Calculated properties

r2SCAN with HSE06 band edges run on zinc diarsenide in P43212, point defect S(As), Wyckoff site 8b, x = 0.0, y = 0.98, z = 0.87, growth conditions minimizing the defect formation energy finished: defect formation energy at mid-gap = 1.61 eV
r2SCAN with HSE06 band edges run on Ga2GeO5 in Cmcm, Ge vacancy, in the growth that favours it most finished: defect formation energy at mid-gap = 4.88 eV
r2SCAN with HSE06 band edges run on w-indium mononitride, point defect C(N), equilibrated with the crystal's decomposition phases (remark: further charges may be stable) finished: defect formation energy at mid-gap = 3.17 eV
r2SCAN+rVV10 with HSE06 band edges run on CaAcAgTe3 in P21/m, interstitial H, in the growth that favours it most (remark: further charges may be stable) finished: defect formation energy at mid-gap = 1.81 eV
r2SCAN with HSE06 band edges run on CsLiCN2 in P2/c, point defect V(Li), at the allowed chemical potentials that minimize its formation energy (remark: further charges may be stable) finished: defect formation energy at mid-gap = 1.16 eV
r2SCAN+rVV10 with HSE06 band edges run on Ga7Se10 in R32, point defect As(Se), Wyckoff site 18f, x = 0.03, y = 0.47, z = 0.39, optimal growth conditions for forming this defect finished: defect formation energy at mid-gap = 0.45 eV
r2SCAN with HSE06 band edges run on AgBSe2 in I-42d, As on Se's site, in the growth that favours it most finished: defect formation energy at mid-gap = 0.99 eV
r2SCAN with HSE06 band edges run on KSbF6 in Ia-3, F vacancy, in the growth that favours it most (remark: By its imaginary polar vibration the perfect crystal would distort at 0 K, and these numbers are for the undistorted form) finished: defect formation energy at mid-gap = 0.60 eV
r2SCAN+rVV10 with HSE06 band edges run on Zn2TeSe in P-4m2, point defect Se(Te), at the allowed chemical potentials that minimize its formation energy finished: defect formation energy at mid-gap = -0.07 eV
r2SCAN with HSE06 band edges run on FeSi-type ruthenium monosilicide, point defect B(Si), at the allowed chemical potentials that minimize its formation energy finished: defect formation energy at mid-gap = 1.16 eV
r2SCAN with HSE06 band edges run on orthoenstatite-type magnesium metagermanate, point defect Mg(i), at the allowed chemical potentials that minimize its formation energy finished: defect formation energy at mid-gap = 1.22 eV
r2SCAN with HSE06 band edges run on BaCl2·H2O in Pnma, point defect V(H), Wyckoff 4c, x = 0.08, y = 0.25, z = 0.66, in the chemical potential limit that most favors the defect finished: defect formation energy at mid-gap = 0.40 eV
r2SCAN with HSE06 band edges run on silver bismuth sulphide in R-3m, point defect F(S), at the allowed chemical potentials that minimize its formation energy (remark: further charges may be stable) finished: defect formation energy at mid-gap = 0.70 eV
r2SCAN with HSE06 band edges run on AgMg2InS4 in I-42m, point defect V(Mg), at the allowed chemical potentials that minimize its formation energy (remark: further charges may be stable) finished: defect formation energy at mid-gap = 1.89 eV
r2SCAN with HSE06 band edges run on In7GeIrO8 in F-43m, N on O's site, site 16e at 0.88 0.88 0.88, in the growth that favours it most finished: defect formation energy at mid-gap = 1.90 eV
r2SCAN with HSE06 band edges run on Ag2Zn3F8 in C2/m, point defect Zn(Ag), at the allowed chemical potentials that minimize its formation energy (remark: further charges may be stable) finished: defect formation energy at mid-gap = 1.14 eV